* Cd5Y in Cmmm: PET-OMat-S (machine-learned potential) compression modulus 50 GPa
* NbSeS in R3m, m/n superlattice, m = 1, n = 1: rVV10 compression modulus 49 GPa
* Ni4BC in P-3m1, m/n superlattice, m = 2, n = 2: SevenNet-0 (machine-learned potential) compression modulus 158 GPa
* ordered MgGe0.5Si0.5N2 in I-4: PET-OMat-S (machine-learned potential) compression modulus 155 GPa
* HfZrFe7 in C2/m, 2 + 2 superlattice: PET-OMat-S (machine-learned potential) compression modulus 148 GPa
* CrCoCuIn in P4/mmm, m/n superlattice, m = 2, n = 2: PET-OMat-S (machine-learned potential) compression modulus 111 GPa
* ordered Mo0.5W0.5Al5 in P312, m/n superlattice, m = 1, n = 1: GGA-PBEsol compression modulus 130 GPa
* Zr4IrCu in P4/mmm: MACE-MPA-0 (machine-learned potential) compression modulus 146 GPa
* CoInSn in P4/nbm, 2 + 2 superlattice: MACE-MPA-0 (machine-learned potential) compression modulus 86 GPa
* Ca2Pb2AsP in P4mm: GGA-PBEsol compression modulus 43 GPa
* ScCu2Ga3 in P6/mmm: PET-OMAD-S (machine-learned potential) compression modulus 98 GPa
* ordered Sc0.5In0.5N in P-4m2, m/n superlattice, m = 1, n = 1: r²SCAN compression modulus 143 GPa
* RuBC in P21/m, m/n superlattice, m = 2, n = 2: MACE-MPA-0 (machine-learned potential) compression modulus 218 GPa
* ordered ZnTe0.25S0.25Se0.5 in I-4, m/n superlattice, m = 1, n = 1: PET-OMat-S (machine-learned potential) compression modulus 54 GPa
* ordered Ba0.5Sr0.5NiSn in Cm, m/n superlattice, m = 1, n = 1: SevenNet-0 (machine-learned potential) compression modulus 33 GPa
* ordered BiSeI0.5Cl0.5 in P3m1, m/n superlattice, m = 1, n = 1: r2SCAN+D3(BJ) compression modulus 23 GPa